Relaxed structures from a DFT study of an O vacancy near the interface of amorphous SiO2 on rutile SnO2(101)

They can include metastable forms and reference structures, such as a clean host or a free molecule. Learned potentials proposed many of the starting structures, and made any amorphous part.

A reaction's end (HO179Si40Sn50, charge +1), relaxed in r2SCAN:
270
Lattice="12.4198 0 0 1.6496 10.9909 0 0 0 26.076" pbc="T T T"
O 2.351 5.247 0.028
O 5.019 1.381 0.225
O 7.292 2.308 0.233
O 8.546 7.914 0.301
O 5.995 6.481 0.419
O 2.199 0.2 0.557
Sn 0.318 1.326 0.735
O 10.79 8.788 0.705
O 13.893 10.32 0.817
Sn 1.173 6.433 1.044
Sn 6.739 0.479 1.232
Sn 10.15 6.88 1.22
Sn 6.645 8.189 1.157
Sn 3.249 9.39 1.231
Sn 3.263 1.737 1.298
Sn 8.509 3.704 1.279
Sn 5.06 5.028 1.268
Sn 11.968 10.368 1.292
O 10.9 1.26 1.845
O 11.877 6.334 2.04
O 2.039 7.888 2.043
O 3.845 3.507 2.065
O 6.673 4.128 2.114
O 8.977 5.513 2.081
O 4.849 8.576 2.113
O 7.307 9.976 2.09
O 10.137 10.873 2.136
O 1.327 2.011 2.307
O 1.583 5.189 2.913
O 6.204 1.377 3.01
O 8.672 2.732 3.007
O 11.386 3.66 3.031
O 4.381 5.84 3.021
O 9.69 7.903 3.034
O 3.495 0.749 3.094
O 6.911 7.316 3.08
O 12.194 9.444 3.083
O 2.737 10.14 3.178
Sn 10.505 2.072 3.769
Sn 3.213 4.341 3.845
Sn 12.179 5.281 3.824
Sn 6.826 3.143 3.902
Sn 8.567 6.458 3.925
Sn 5.048 7.599 3.897
Sn 1.517 8.681 3.896
Sn 10.311 9.715 3.872
Sn 6.782 10.831 3.907
Sn 1.627 0.959 3.991
O 9.335 0.523 4.673
O 12.117 1.196 4.722
O 4.952 3.464 4.706
O 7.455 4.932 4.748
O 10.29 5.678 4.721
O 12.779 7.139 4.667
O 3.174 7.819 4.729
O 8.47 10.001 4.742
O 2.179 2.8 4.77
O 5.628 9.368 4.781
O 4.627 0.702 5.734
O 7.064 2.212 5.709
O 9.898 2.863 5.659
O 12.402 4.44 5.71
O 2.785 5.144 5.71
O 5.26 6.644 5.714
O 10.569 8.803 5.719
O 13.426 9.488 5.734
O 1.81 0.084 5.82
O 8.091 7.286 5.766
Sn 8.781 1.336 6.459
Sn 5.174 2.523 6.532
Sn 10.51 4.638 6.457
Sn 6.913 5.787 6.548
Sn 12.284 7.96 6.47
Sn 12.326 0.311 6.569
Sn 1.656 3.646 6.573
Sn 3.393 6.923 6.553
Sn 8.711 9.051 6.573
Sn 5.146 10.206 6.613
O 11.163 6.432 7.326
O 10.448 0.533 7.386
O 0.501 2.118 7.402
O 3.331 2.813 7.432
O 5.798 4.295 7.408
O 8.653 4.999 7.361
O 1.517 7.173 7.399
O 3.979 8.704 7.421
O 6.864 9.353 7.431
O 9.309 10.831 7.373
O 5.421 1.546 8.33
O 8.263 2.146 8.315
O 10.722 3.756 8.321
O 6.439 6.663 8.348
O 11.784 8.797 8.349
O 2.959 0.06 8.411
O 1.116 4.492 8.388
O 3.606 5.986 8.372
O 1.787 10.395 8.427
O 8.987 8.113 8.485
Sn 8.821 3.925 9.051
Sn 10.715 7.247 9.073
Sn 7.084 0.678 9.168
Sn 3.59 1.872 9.243
Sn 12.44 2.942 9.21
Sn 5.283 5.207 9.228
Sn 1.768 6.281 9.241
Sn 7.023 8.424 9.249
Sn 12.323 10.6 9.211
Sn 3.472 9.545 9.268
O 7.055 4.41 9.957
O 11.254 1.41 10.064
O 1.715 2.174 10.122
O 2.291 8.077 10.122
O 5.155 8.71 10.064
O 7.726 10.169 10.096
O 10.444 10.793 10.068
O 4.308 3.626 10.152
O 9.7 5.748 10.159
O 12.304 6.597 10.199
H 10.44 5.18 10.515
O 3.767 0.78 10.933
O 6.51 1.64 10.884
O 9.072 3.141 10.914
O 11.743 3.915 10.872
O 2.051 5.217 10.947
O 4.766 6.089 11.002
O 7.316 7.394 10.955
O 12.486 9.587 11.047
O 2.897 10.402 11.113
Sn 7.161 3.367 11.679
Sn 10.676 2.311 11.804
Sn 5.425 0.062 11.907
Sn 1.98 1.132 11.909
Sn 10.68 9.935 11.94
Sn 3.748 4.537 11.963
Sn 12.713 5.453 11.963
Sn 9.052 6.999 12.023
Sn 5.452 7.854 11.952
Sn 1.765 8.952 11.993
O 12.571 1.726 12.625
O 6.317 9.451 12.666
O 9.022 10.847 12.727
O 9.618 0.832 12.789
O 3.253 2.775 12.802
O 5.744 4.29 12.797
O 8.016 5.412 12.756
O 10.845 5.743 12.779
O 3.519 8.107 12.768
O 1.27 7.064 12.925
O 1.063 4.109 13.183
O 7.844 2.63 13.333
O 5.283 1.256 13.495
O 10.967 3.355 13.525
Si 8.119 1.09 13.582
O 3.399 5.531 13.624
O 5.934 6.871 13.602
O 2.657 0.585 13.691
Si 6.615 5.448 13.67
Si 2.773 6.978 13.743
O 11.043 9.204 13.711
Si 12.546 2.96 13.78
O 13.625 9.67 13.776
Si 3.815 1.696 13.984
Si 10.605 5.174 14.373
Si 12.313 9.465 14.707
O 10.187 6.692 14.935
O 7.918 0.84 15.128
O 9.425 4.331 15.082
O 12.067 4.94 15.123
O 0.421 2.303 15.18
O 6.892 5.001 15.181
O 2.769 7.515 15.248
O 3.885 2.191 15.516
O 12.211 8.193 15.736
O 12.112 10.716 15.72
Si 8.172 4.526 16.073
Si 10.919 7.35 16.226
Si 7.557 1.495 16.58
Si 12.459 2.26 16.749
O 7.862 3.076 16.695
Si 12.565 5.17 16.679
O 1.557 5.878 16.834
Si 2.753 6.945 16.768
O 5.99 1.254 16.921
Si 4.623 2.142 16.972
O 10.946 1.825 17.074
O 4.061 6.056 17.073
O 9.785 8.037 17.14
Si 10.176 0.398 17.167
O 8.502 5.635 17.192
O 11.455 6.182 17.244
O 1.085 1.195 17.297
O 5.089 3.649 17.328
O 12.641 3.735 17.389
O 8.613 0.689 17.506
O 2.619 8.187 17.81
Si 8.868 6.994 18.003
O 3.584 1.555 18.076
Si 4.732 5.01 18.1
O 7.548 7.841 18.322
O 12.412 10.52 18.398
Si 2.104 1.049 18.527
O 5.07 8.286 18.54
O 5.991 5.781 18.771
Si 3.628 8.875 18.904
O 3.743 10.472 18.873
Si 6.237 7.358 19.102
O 3.777 4.568 19.326
O 9.545 6.585 19.4
O 1.491 1.951 19.738
Si 12.454 10.553 20.012
O 3.239 8.472 20.414
O 12.113 0.349 20.548
O 12.5 9.04 20.541
O 9.507 0.339 20.602
O 6.38 7.568 20.694
Si 0.386 1.755 20.923
Si 3.871 4.578 20.931
Si 9.784 6.33 20.961
O 11.685 2.917 21.198
O 9.806 4.753 21.25
O 1.389 6.892 21.323
O 2.527 3.843 21.423
O 3.918 6.105 21.428
O 11.213 6.902 21.39
O 7.961 9.567 21.42
Si 2.924 7.364 21.542
O 5.781 1.235 21.627
O 5.136 3.777 21.599
Si 12.503 7.804 21.567
Si 7.422 8.071 21.813
O 8.648 7.032 21.868
Si 9.315 0.851 22.127
Si 10.46 3.556 22.082
O 9.277 2.456 22.237
O 1.225 1.734 22.322
Si 8.074 10.902 22.327
Si 5.193 2.447 22.53
O 7.968 0.203 22.717
Si 2.288 2.891 22.694
O 10.649 0.398 22.933
O 3.055 7.965 23.016
O 3.691 2.202 23.119
O 12.545 8.355 23.093
O 6.697 8.161 23.263
O 10.883 4.087 23.579
O 4.677 9.867 23.699
O 7.19 10.667 23.66
O 1.746 3.928 23.813
O 6.133 2.483 23.876
O 2.118 10.278 23.886
Si 3.276 9.152 24.072
Si 6.188 9.471 24.106
Si 11.539 0.07 24.218
O 10.305 8.438 24.378
Si 11.955 8.422 24.574
O 11.797 1.409 25.086
O 12.185 10.033 25.089
Si 10.826 4.42 25.166
Si 1.524 4.032 25.382
Si 5.862 2.581 25.456
O 10.329 5.896 25.573
O 12.728 7.421 25.572
O 3.264 8.493 25.55
O 5.091 3.95 25.696
Si 9.537 9.027 25.669
O 6.256 9.319 25.689
O 9.052 10.531 25.683
O 12.372 4.277 25.764
O 1.928 2.596 26.011
O 9.836 3.395 25.974

A reaction's end (HO179Si40Sn50, charge +1), relaxed in r2SCAN:
270
Lattice="12.4198 0 0 1.6496 10.9909 0 0 0 26.076" pbc="T T T"
O 2.367 5.239 0.035
O 5.028 1.375 0.226
O 7.301 2.305 0.236
O 8.553 7.912 0.308
O 6.002 6.476 0.422
O 2.204 0.186 0.557
Sn 0.325 1.313 0.733
O 10.802 8.78 0.706
O 13.898 10.307 0.814
Sn 1.175 6.421 1.042
Sn 6.749 0.475 1.238
Sn 10.153 6.879 1.232
Sn 6.65 8.184 1.163
Sn 3.253 9.376 1.234
Sn 3.269 1.725 1.299
Sn 8.516 3.703 1.286
Sn 5.064 5.023 1.269
Sn 11.975 10.357 1.3
O 10.907 1.248 1.844
O 11.882 6.328 2.043
O 2.039 7.875 2.042
O 3.849 3.497 2.062
O 6.677 4.123 2.115
O 8.978 5.512 2.087
O 4.852 8.562 2.117
O 7.311 9.973 2.092
O 10.145 10.867 2.143
O 1.332 1.998 2.305
O 1.586 5.177 2.913
O 6.208 1.374 3.013
O 8.677 2.728 3.01
O 11.391 3.646 3.029
O 4.388 5.828 3.026
O 9.697 7.905 3.042
O 3.498 0.738 3.095
O 6.917 7.312 3.084
O 12.201 9.44 3.093
O 2.739 10.123 3.18
Sn 10.508 2.059 3.77
Sn 3.216 4.326 3.843
Sn 12.182 5.268 3.825
Sn 6.833 3.144 3.906
Sn 8.574 6.46 3.937
Sn 5.056 7.585 3.905
Sn 1.521 8.661 3.901
Sn 10.321 9.721 3.888
Sn 6.785 10.825 3.909
Sn 1.626 0.943 3.99
O 9.333 0.53 4.69
O 12.117 1.177 4.722
O 4.955 3.452 4.702
O 10.294 5.666 4.716
O 12.779 7.125 4.673
O 3.18 7.8 4.734
O 8.473 10 4.745
O 2.181 2.783 4.766
O 7.459 4.934 4.754
O 5.629 9.36 4.778
O 4.628 0.693 5.736
O 7.072 2.218 5.714
O 9.915 2.86 5.656
O 12.407 4.424 5.707
O 2.791 5.122 5.71
O 5.273 6.639 5.731
O 10.575 8.808 5.73
O 13.431 9.466 5.74
O 1.806 0.066 5.821
O 8.096 7.293 5.774
Sn 8.793 1.369 6.488
Sn 5.183 2.511 6.527
Sn 10.513 4.626 6.456
Sn 12.283 7.944 6.482
Sn 12.318 0.288 6.57
Sn 1.655 3.624 6.568
Sn 6.936 5.787 6.565
Sn 3.396 6.897 6.557
Sn 8.715 9.07 6.581
Sn 5.14 10.192 6.607
O 11.159 6.414 7.306
O 10.442 0.504 7.39
O 0.506 2.088 7.398
O 3.337 2.793 7.419
O 5.795 4.293 7.396
O 8.666 4.986 7.363
O 1.52 7.146 7.403
O 3.981 8.682 7.422
O 6.851 9.36 7.428
O 9.301 10.868 7.371
O 5.433 1.55 8.339
O 8.308 2.205 8.348
O 10.756 3.764 8.325
O 2.957 0.032 8.415
O 1.137 4.45 8.39
O 3.611 5.963 8.38
O 6.456 6.647 8.386
O 11.769 8.74 8.369
O 1.77 10.356 8.426
O 8.98 8.177 8.469
Sn 8.902 4.028 9.134
Sn 10.675 7.172 9.067
Sn 7.127 0.722 9.168
Sn 3.584 1.846 9.22
Sn 12.44 2.903 9.208
Sn 5.286 5.154 9.215
Sn 1.76 6.242 9.242
Sn 7.035 8.432 9.237
Sn 12.294 10.553 9.212
Sn 3.451 9.515 9.253
O 7.05 4.397 9.973
O 11.257 1.347 10.057
O 1.726 2.12 10.106
O 9.523 5.88 10.082
O 2.298 8.035 10.126
O 5.152 8.708 10.069
O 7.703 10.204 10.103
O 10.422 10.752 10.069
O 4.292 3.588 10.158
O 12.301 6.541 10.191
O 3.785 0.778 10.935
O 6.545 1.67 10.894
O 9.091 3.136 10.944
O 11.811 3.779 10.906
O 2.039 5.173 10.954
O 4.755 6.033 10.99
O 12.464 9.539 11.049
O 7.292 7.574 11.061
O 2.918 10.347 11.119
Sn 7.208 3.401 11.713
Sn 10.673 2.228 11.797
Sn 5.477 0.14 11.851
Sn 1.986 1.088 11.892
Sn 12.649 5.378 11.915
Sn 9.086 6.859 11.856
Sn 5.376 7.775 11.89
Sn 10.618 9.778 11.926
Sn 3.713 4.48 11.958
Sn 1.732 8.914 11.982
O 12.631 1.626 12.649
O 9.57 0.738 12.726
O 7.944 5.371 12.677
O 6.061 9.569 12.684
O 8.973 10.757 12.733
O 3.201 2.72 12.842
O 5.705 4.264 12.814
O 10.819 5.743 12.836
O 3.505 8.078 12.762
O 1.25 7.024 12.908
O 0.996 4.097 13.203
O 7.814 2.558 13.347
H 5.395 10.022 13.262
O 5.288 1.224 13.504
O 10.935 3.167 13.528
Si 8.12 1.015 13.557
O 3.395 5.503 13.61
Si 6.572 5.451 13.643
O 5.936 6.902 13.569
O 2.76 0.449 13.658
Si 2.739 6.938 13.727
Si 12.518 2.889 13.76
O 11.069 9.221 13.752
O 13.66 9.65 13.78
Si 3.821 1.659 13.995
Si 10.617 5.392 14.461
Si 12.345 9.512 14.72
O 9.417 4.473 14.988
O 10.236 6.867 15.035
O 7.918 0.768 15.11
O 0.47 2.339 15.194
O 6.88 5.048 15.159
O 12.044 5.011 15.163
O 2.783 7.496 15.227
O 3.88 2.14 15.527
O 12.166 10.802 15.694
O 12.268 8.301 15.835
Si 8.182 4.57 16.018
Si 10.989 7.462 16.349
Si 7.589 1.503 16.53
O 7.908 3.09 16.581
Si 12.584 5.21 16.708
Si 12.499 2.297 16.757
O 1.592 5.886 16.836
Si 2.78 6.956 16.757
O 6.027 1.277 16.906
Si 4.646 2.139 16.975
O 10.989 1.868 17.101
O 4.089 6.071 17.073
Si 10.214 0.444 17.158
O 8.527 5.663 17.15
O 1.129 1.232 17.303
O 5.097 3.658 17.297
O 11.518 6.249 17.315
O 9.83 8.089 17.27
O 12.662 3.772 17.405
O 8.65 0.74 17.484
O 2.646 8.207 17.788
Si 8.87 6.996 18.022
O 3.624 1.554 18.095
Si 4.745 5.009 18.094
O 7.541 7.839 18.309
O 12.426 10.54 18.384
Si 2.135 1.061 18.538
O 5.078 8.279 18.562
O 6.005 5.77 18.774
Si 3.638 8.884 18.905
O 3.765 10.48 18.865
Si 6.246 7.347 19.112
O 3.793 4.547 19.315
O 9.483 6.517 19.421
O 1.519 1.955 19.751
Si 12.468 10.563 20.001
O 3.23 8.486 20.41
O 12.129 0.358 20.536
O 12.519 9.049 20.527
O 9.52 0.344 20.597
O 6.409 7.546 20.701
Si 0.403 1.758 20.928
Si 3.882 4.576 20.924
Si 9.782 6.317 20.979
O 11.7 2.918 21.207
O 9.817 4.748 21.293
O 1.395 6.893 21.314
O 11.22 6.91 21.337
O 2.538 3.85 21.429
O 3.927 6.112 21.394
O 7.963 9.565 21.422
Si 2.929 7.366 21.532
Si 12.508 7.808 21.55
O 5.79 1.235 21.631
O 5.146 3.779 21.598
Si 7.437 8.067 21.826
O 8.671 7.038 21.899
Si 9.328 0.842 22.127
Si 10.479 3.545 22.106
O 1.24 1.734 22.328
O 9.296 2.445 22.253
Si 8.081 10.9 22.329
Si 5.205 2.449 22.533
O 7.979 0.194 22.711
Si 2.299 2.895 22.699
O 10.663 0.38 22.925
O 3.069 7.954 23.01
O 3.703 2.206 23.122
O 12.536 8.342 23.08
O 6.704 8.158 23.27
O 10.908 4.072 23.601
O 4.685 9.861 23.7
O 7.198 10.664 23.663
O 1.753 3.928 23.818
O 6.145 2.482 23.878
O 2.126 10.262 23.88
Si 3.285 9.14 24.072
Si 6.195 9.469 24.112
Si 11.548 0.056 24.216
O 10.309 8.43 24.381
Si 11.96 8.411 24.568
O 11.808 1.396 25.082
O 12.193 10.02 25.083
Si 10.841 4.414 25.186
Si 1.539 4.024 25.39
Si 5.872 2.577 25.46
O 3.272 8.482 25.549
O 10.338 5.889 25.586
O 12.738 7.409 25.561
O 5.099 3.945 25.696
Si 9.545 9.021 25.674
O 6.262 9.316 25.694
O 9.062 10.527 25.689
O 12.389 4.276 25.782
O 1.939 2.584 26.008
O 9.851 3.387 25.989

A reaction's end (HO179Si40Sn50, charge +1), relaxed in r2SCAN:
270
Lattice="12.4198 0 0 1.6496 10.9909 0 0 0 26.076" pbc="T T T"
O 2.357 5.246 0.043
O 5.011 1.383 0.221
O 7.284 2.312 0.235
O 8.536 7.917 0.307
O 5.98 6.486 0.416
O 2.184 0.196 0.556
Sn 0.306 1.322 0.728
O 10.782 8.788 0.709
O 13.88 10.317 0.816
Sn 1.161 6.42 1.054
Sn 6.73 0.481 1.234
Sn 10.14 6.884 1.23
Sn 6.632 8.192 1.159
Sn 3.235 9.386 1.234
Sn 3.252 1.736 1.29
Sn 8.496 3.711 1.282
Sn 5.043 5.033 1.264
Sn 11.956 10.367 1.294
O 10.885 1.257 1.842
O 11.863 6.332 2.049
O 2.022 7.884 2.044
O 3.831 3.506 2.061
O 6.658 4.135 2.111
O 8.963 5.519 2.084
O 4.834 8.573 2.113
O 7.287 9.984 2.088
O 10.126 10.876 2.143
O 1.307 2.016 2.297
O 1.568 5.184 2.916
O 6.181 1.387 3.003
O 8.655 2.737 3.009
O 11.376 3.647 3.04
O 4.366 5.839 3.019
O 9.682 7.91 3.042
O 3.466 0.754 3.087
O 6.899 7.32 3.078
O 12.185 9.45 3.09
O 2.719 10.135 3.179
Sn 10.48 2.062 3.768
Sn 3.201 4.335 3.841
Sn 12.162 5.273 3.828
Sn 6.809 3.151 3.9
Sn 8.556 6.464 3.929
Sn 5.037 7.597 3.899
Sn 1.502 8.671 3.897
Sn 10.307 9.725 3.883
Sn 6.749 10.844 3.896
Sn 1.594 0.96 3.981
O 9.311 0.536 4.691
O 12.088 1.183 4.72
O 4.935 3.465 4.703
O 7.442 4.938 4.747
O 10.274 5.663 4.714
O 12.76 7.133 4.672
O 3.156 7.808 4.724
O 8.448 10.024 4.715
O 2.156 2.795 4.761
O 5.598 9.378 4.769
O 4.6 0.711 5.725
O 7.052 2.227 5.709
O 9.901 2.856 5.67
O 12.395 4.44 5.721
O 2.774 5.129 5.711
O 5.247 6.646 5.717
O 10.546 8.823 5.735
O 13.411 9.468 5.744
O 1.77 0.084 5.811
O 8.069 7.303 5.756
Sn 8.764 1.367 6.49
Sn 5.165 2.523 6.531
Sn 10.497 4.624 6.455
Sn 6.911 5.792 6.549
Sn 3.373 6.911 6.546
Sn 12.267 7.946 6.478
Sn 8.649 9.107 6.535
Sn 12.287 0.296 6.569
Sn 1.645 3.626 6.568
Sn 5.097 10.217 6.598
O 11.117 6.433 7.286
O 10.415 0.5 7.396
O 0.481 2.096 7.394
O 3.317 2.792 7.423
O 5.788 4.3 7.4
O 8.654 4.995 7.356
O 1.496 7.128 7.414
O 3.931 8.699 7.406
O 6.794 9.377 7.395
O 9.268 10.876 7.365
O 5.417 1.555 8.333
O 2.916 0.045 8.408
O 8.294 2.2 8.354
O 10.768 3.803 8.353
O 1.144 4.445 8.411
O 3.623 5.974 8.369
O 6.439 6.664 8.352
O 8.888 8.223 8.405
O 11.749 8.734 8.386
O 1.738 10.361 8.428
Sn 10.523 7.256 8.974
Sn 8.881 4.026 9.12
Sn 7.095 0.713 9.182
Sn 3.584 1.85 9.236
Sn 12.452 2.88 9.22
Sn 5.302 5.188 9.229
Sn 1.812 6.214 9.249
Sn 6.958 8.466 9.219
Sn 12.277 10.558 9.225
Sn 3.418 9.515 9.254
O 11.235 1.373 10.05
O 7.049 4.395 9.977
H 11.808 5.449 9.982
O 9.535 5.894 10.05
O 5.093 8.684 10.042
O 1.717 2.12 10.121
O 4.281 3.626 10.132
O 12.185 6.36 10.085
O 2.208 8.025 10.124
O 7.687 10.194 10.074
O 10.415 10.745 10.075
O 3.77 0.756 10.921
O 6.513 1.638 10.908
O 9.091 3.155 10.934
O 11.851 3.855 10.911
O 2.023 5.198 11.01
O 4.756 6.077 10.998
O 7.274 7.474 10.954
O 12.448 9.503 11.056
O 2.887 10.346 11.108
Sn 7.189 3.357 11.7
Sn 10.657 2.247 11.79
Sn 9.047 6.898 11.825
Sn 5.42 0.047 11.909
Sn 2.001 1.074 11.908
Sn 5.423 7.861 11.943
Sn 3.782 4.514 11.965
Sn 1.734 8.93 12.016
Sn 10.621 9.806 11.955
Sn 12.76 5.298 12.16
O 12.578 1.564 12.611
O 9.578 0.752 12.73
O 7.995 5.397 12.694
O 6.185 9.496 12.662
O 8.988 10.777 12.736
O 3.296 2.75 12.769
O 5.749 4.274 12.809
O 3.48 8.064 12.755
O 10.891 5.753 12.862
O 1.237 7.014 12.98
O 7.846 2.579 13.344
O 1.069 3.919 13.32
O 5.286 1.224 13.511
O 10.944 3.173 13.509
Si 8.117 1.029 13.562
O 3.365 5.491 13.628
Si 6.618 5.457 13.646
O 5.911 6.866 13.584
O 2.646 0.604 13.724
Si 12.486 2.753 13.789
Si 2.765 6.948 13.761
O 11.069 9.233 13.774
O 13.654 9.656 13.806
Si 3.825 1.698 13.986
Si 10.64 5.423 14.483
Si 12.338 9.528 14.75
O 9.478 4.468 15.033
O 7.928 0.788 15.115
O 12.093 5.061 15.148
O 10.236 6.888 15.052
O 12.733 2.199 15.235
O 6.927 5.032 15.155
O 2.799 7.507 15.256
O 3.896 2.221 15.511
O 12.164 10.822 15.723
O 12.266 8.318 15.864
Si 8.214 4.564 16.035
Si 10.991 7.469 16.372
Si 7.582 1.506 16.539
O 7.936 3.085 16.601
Si 12.604 5.218 16.708
Si 12.447 2.266 16.813
Si 2.795 6.971 16.787
O 6.016 1.294 16.897
O 1.607 5.898 16.876
Si 4.644 2.171 16.961
O 4.107 6.089 17.095
Si 10.182 0.426 17.201
O 10.95 1.856 17.228
O 8.534 5.665 17.168
O 1.101 1.222 17.347
O 5.122 3.675 17.316
O 11.522 6.242 17.319
O 9.837 8.091 17.3
O 12.659 3.766 17.377
O 8.613 0.711 17.501
O 2.658 8.225 17.813
Si 8.872 6.996 18.042
O 3.613 1.588 18.077
Si 4.756 5.019 18.112
O 7.546 7.84 18.333
O 12.387 10.49 18.405
Si 2.143 1.075 18.552
O 5.085 8.282 18.596
O 6.012 5.772 18.807
Si 3.651 8.902 18.929
O 3.8 10.496 18.893
Si 6.253 7.349 19.139
O 3.787 4.556 19.319
O 9.485 6.515 19.441
O 1.529 1.966 19.771
Si 12.455 10.557 20.018
O 3.229 8.508 20.433
O 12.117 0.371 20.525
O 9.506 0.343 20.606
O 12.516 9.053 20.567
O 6.417 7.543 20.729
Si 0.397 1.766 20.931
Si 3.876 4.587 20.927
Si 9.783 6.318 20.997
O 11.692 2.925 21.209
O 9.798 4.75 21.313
O 1.4 6.892 21.318
O 2.53 3.868 21.436
O 3.932 6.124 21.394
O 11.231 6.891 21.35
O 7.958 9.574 21.434
Si 2.931 7.374 21.54
O 5.78 1.243 21.632
O 5.139 3.787 21.601
Si 12.511 7.798 21.568
Si 7.444 8.075 21.846
O 8.686 7.056 21.922
Si 9.317 0.843 22.135
Si 10.473 3.546 22.115
O 1.225 1.747 22.337
O 9.293 2.444 22.269
Si 8.07 10.911 22.336
Si 5.193 2.458 22.533
O 7.967 0.204 22.725
Si 2.288 2.908 22.702
O 10.654 0.369 22.924
O 3.062 7.948 23.024
O 3.692 2.218 23.124
O 12.537 8.322 23.102
O 6.712 8.169 23.291
O 10.907 4.072 23.608
O 4.675 9.862 23.699
O 7.181 10.682 23.667
O 1.74 3.944 23.82
O 6.134 2.491 23.877
O 2.117 10.263 23.884
Si 3.277 9.141 24.076
Si 6.186 9.481 24.117
Si 11.537 0.053 24.217
O 10.297 8.432 24.384
Si 11.947 8.409 24.581
O 11.789 1.399 25.078
O 12.181 10.02 25.087
Si 10.832 4.418 25.191
Si 1.528 4.035 25.391
Si 5.855 2.584 25.457
O 10.325 5.894 25.585
O 12.719 7.412 25.583
O 3.262 8.487 25.555
O 5.081 3.952 25.693
Si 9.528 9.026 25.673
O 6.247 9.336 25.7
O 9.048 10.533 25.687
O 12.379 4.282 25.792
O 1.927 2.591 26
O 9.84 3.393 25.995
